According to HSE06, Cd on Hf's site in monoclinic HfO2 (space group P21/c) (charge -1, spin 1/2, about C1 symmetry, nucleus: O with 3 Hf at 2.07 to 2.15 Å, 2.39 Å from the atom with the most spin) (remark: this charge is never the stable one) has a smallest-magnitude principal value of the ¹⁷O hyperfine tensor of -0.83 MHz, an oxygen-17 hyperfine interaction tensor eigenvalue with the middle absolute value of -1.51 MHz, a ¹⁷O HFC principal value Aii (greatest in magnitude) of -94.0 MHz and a core-polarisation term of the isotropic ¹⁷O HFCC of 26.3 MHz.
At the LAK on r²SCAN geometries level, an O atom (bonded to 2 In and 1 Ga; 3.29 Å from the defect) at an O vacancy (charge 0; the missing O was bonded to 2 In and 1 Ga; nearest metals In at 1.9 Å, In at 2.1 Å, Ga at 2.1 Å, In at 3.4 Å and In at 3.5 Å) in amorphous In-Ga oxide (In:Ga = 3:1) (remark: such values missed their lab check; a learned potential made the glass; it may ionize in a larger cell) shows a ¹⁷O NMR quadrupolar coupling parameter C_Q of 3.60 MHz.